Mg2CdZnO4 in P-4m2, +3% isotropic strain within the (001) plane | PBEsol | V/N 12.9 Å³ per atom
SrPb3Se4 in Cmmm | PBEsol (remark: doubtful) | ε_s 79.6
W2CoIrNi2Si6 in Fmm2 | PBEsol | isotropic aggregate V_P 5.554 km/s | polycrystalline transverse sound velocity 2.726 km/s | elastic-constant Debye temperature T_D 375.8 K
SrCaPt3Zn in R3m, at p = 15 GPa | HSE06 (remark: without LO-TO splitting) | highest optical phonon frequency at Γ 282 cm^-1
WPt3 in Pm-3m | HISS | electronic density of states near the Fermi level (within about 0.2 eV) 1.151 states/eV per atom | mean magnitude of the group velocity on the Fermi surface 3.396 10⁵ m/s
LiZn2GaSe4 in I-42m | r2SCAN | formation energy per atom -0.95 eV/atom
ZnS in P3m1, +1% isotropic strain within the (10-10) plane | DD-r2SCANH | theoretical band-gap energy 3.79 eV; vs measured: unstrained ZnS (phase not stated): band gap = 3.6 eV (bulk)
BaCa3Pd in Pm-3m | HSE06 | theoretical band-gap energy 0.00 eV
Cu2HgGeS2Te2 in C2, +2% isotropic strain within the (010) plane | r2SCAN | total energy per atom referenced to zero strain 3.923 meV per atom | average in-plane stress (tensile positive) 1.297 GPa
Sr2MnO2Cl2 in I4/mmm, uniaxial strain ∥ [001]: -0.8% | r2SCAN | net magnetic moment μ 0.71 μ_B/atom
CsRbPdH4 in P-4n2 | optB86b-vdW (remark: doubtful) | directional harmonic mean hole mass ⟨1/m_h*⟩⁻¹ 8.126 m0
ZrTiW in Imma | PET-OMat-S (machine-learned potential) | V/N 18.8 Å³ per atom